Simulation summary

## alpha-Al2O3
r2SCAN+rVV10 results
theoretical energy gap: 7.15 eV
expt.: band gap = 8.8 eV (α, 300 K)